Calculated properties

An O atom (bonded to 2 In and 2 Zn; 3.51 Å from the defect) at an O vacancy holding one H (charge -1; as H on metal; the missing O was bonded to 1 In, 1 Ga and 1 Zn; nearest metals Zn at 1.6 Å, In at 2.0 Å, Ga at 2.5 Å, Zn at 3.1 Å and Zn at 3.5 Å) in amorphous InGaZnO4 (cooled at 270 K/ps) was studied in HSE06 on r²SCAN geometries (remark: such values missed their lab check; a learned potential made the glass; it may ionize in a larger cell; metals trap two of the electrons, and in HSE06 such forms are almost never as stable as charge +1; includes a lasting rearrangement of the glass), where its C_Q(¹⁷O) equals 3.14 MHz.
Within LAK on r²SCAN geometries, an O atom (bonded to 1 In and 2 Ga; 3.51 Å from the defect) at an O vacancy holding one H (charge -1; as H on metal; the missing O was bonded to 3 In and 1 Ga; nearest metals Ga at 2.3 Å, In at 2.3 Å, In at 2.4 Å, In at 2.5 Å and Zn at 3.1 Å) in a-In–Ga–Zn–O with cation ratio In:Ga:Zn = 1:2:1 (remark: such values missed their lab check; a learned potential made the glass; it may ionize in a larger cell; metals trap two of the electrons, and in HSE06 such forms are almost never as stable as charge +1; includes a lasting rearrangement of the glass) is found to have a C_Q(¹⁷O) of 4.08 MHz.
Within r²SCAN, an O atom (bonded to 2 In, 1 Ga and 1 Zn; 3.77 Å from the defect) at interstitial H (charge +1; as a hydroxyl; nearest metals Ga at 2.3 Å, Ga at 2.3 Å, Zn at 2.7 Å, In at 2.8 Å and Zn at 3.0 Å) in amorphous In-Ga-Zn oxide (In:Ga:Zn = 2:1:2) (remark: such values missed their lab check; a learned potential made the glass; the sign means little, as η is near 1) is found to have a C_Q(¹⁷O) of -2.29 MHz and a quadrupolar asymmetry of 0.99.
Within LAK on r²SCAN geometries, an O atom (bonded to 2 In and 1 Ga; 2.50 Å from the defect) at an O vacancy (charge 0; the missing O was bonded to 1 In, 1 Ga and 2 Zn; nearest metals Ga at 1.7 Å, In at 1.9 Å, Zn at 2.0 Å, Zn at 2.6 Å and Ga at 2.8 Å) in a-In–Ga–Zn–O with cation ratio In:Ga:Zn = 2:1:3 (remark: such values missed their lab check; a learned potential made the glass; it may ionize in a larger cell) is found to have a C_Q(¹⁷O) of -5.38 MHz.